First-principles data

When CuIn$_{2}$PS$_{2}$ in Cm, no. 8 is calculated with HSE06, the atomic volume is 23 A^3/atom.
We ran a hydrogen-like model (on r2SCAN's band mass) on the point defect Ga$_{Si}$ in Cu$_{2}$ZnSiTe$_{3}$S in Cm, no. 8 (remark: a hydrogen-like estimate) and found that its acceptor transition level relative to the valence band maximum is 0.03 eV and its depth of the deepest CTL from the closest band edge is 0.03 eV.
When Hf$_{7}$IrO$_{16}$ in P1, no. 1 is calculated with r2SCAN, the ρ is 10.47 g/cm³, the ΔE vs. competing phases is 91 meV atom⁻¹ and the cohesive energy is 7.40 eV/atom.
We ran r2SCAN+rVV10 on YPd2Si2 in I4/mmm and found that its ρ is 7.07 g/cm³, its ΔE vs. competing phases is -70 meV atom⁻¹, its cohesive energy is 5.56 eV/atom and its D(E$_{F}$) is 0.42 per eV per atom.
When AgMg2InSe4 in Pmn21 is calculated with G0W0@r2SCAN, before the exciton, the one-shot GW bandgap before subtracting the exciton binding energy is 2.65 eV.
We ran r2SCAN+rVV10 on the point defect P$_{i}$ in Hg$_{2}$BeTe$_{3}$ in Cmc2$_{1}$, no. 36 and found that its binding energy E$_{b}$ of one inserted P atom is -2.17 eV and its ΔV$_{rel}$(P_i) is 21.5 Å3.
When the (112) surface of GdAl4 in Imma is calculated with r2SCAN, the surface formation energy is 1.2 J/m².
When the (211) surface of φ-AgIn$_{2}$ in I4/mcm, no. 140 is calculated with r2SCAN, the E$_{vac}$ − E$_{F}$ is 4.0 eV.
We ran r2SCAN on RuTaO4 in C2/m and found that its bulk modulus is 226 GPa.
When the point defect F$_{i}$ in Hf$_{3}$Si in P4$_{2}$/n, no. 86 is calculated with r2SCAN, the binding energy E$_{b}$ of one inserted F atom is 3.52 eV, the ΔV$_{rel}$(F_i) is 6.8 Å3 and the change in total magnetization of the cell upon insertion of one F atom is 0.00 μ_B.
We ran the study of doping limits (r2SCAN, against HSE06's band edges) on HfZr$_{2}$N$_{4}$ in Cmcm, no. 63 and found that its n-type Fermi-level pinning position below the conduction band edge is -1.32 eV and its E$_{pin}$(p-type) − E$_{VBM}$ is 0.50 eV.
When Li$_{4}$Cr$_{5}$Ti$_{3}$O$_{16}$ in Cm, no. 8 is calculated with r2SCAN+U, the ρ is 4.13 g/cm³ and the ΔE vs. competing phases is 31 meV atom⁻¹.